{"compound": "In4SeS", "space_group": "P-3m1, #164", "method": "rVV10", "computed band gap [eV]": 0.0}
{"compound": "BiGa2AlN4 (bismuth gallium aluminum nitride)", "space_group": "Ama2, #40", "method": "revPBE0", "computed band gap [eV]": 1.7}
{"compound": "Al-Y-Cu compound AlYCu2", "space_group": "Fm-3m, #225", "method": "OFR2", "computed band gap [eV]": 0.0}
{"compound": "GaIn5As4Sb2", "space_group": "P3m1, #156", "method": "LDA", "computed band gap [eV]": 0.0}
{"compound": "Al3LuSc2O9 (aluminum lutetium scandium oxide)", "space_group": "P3m1, #156", "method": "HSE", "computed band gap [eV]": 3.7}
{"compound": "Cu4Zr2Te5S", "space_group": "Cm", "system": "+4.5% biaxial strain in the (001) plane", "method": "GGA-PBEsol", "remark": "doubtful: the gap is so narrow that the bands may be crossed or inverted", "computed band gap [eV]": 0.1}
{"compound": "NbSeS", "space_group": "P-3m1, #164", "system": "ordering with P-3m1 symmetry, 25% of pairs unlike", "method": "PBEsol+DMFT", "computed band gap [eV]": 0.0}
{"compound": "FeGaO4 (iron gallium oxide)", "space_group": "I41md, #109", "system": "ε_biax = +1.6% in the (001) plane, all other strains zero", "method": "HSE", "computed band gap [eV]": 0.4}
{"compound": "HfNbS4", "space_group": "P2/m", "method": "PBEsol+DMFT", "computed band gap [eV]": 0.0}
{"compound": "Al5As3Se3", "space_group": "Pmm2, #25", "system": "P = 2 GPa", "method": "HSE", "computed band gap [eV]": 2.0}
{"compound": "Sr4As2ClBr", "space_group": "P1, #1", "method": "HSE", "computed band gap [eV]": 2.1}
{"compound": "MgHgZnTe3", "space_group": "Imm2", "system": "+5.4% shear strain between [010] and [001]", "method": "HSE", "computed band gap [eV]": 1.4}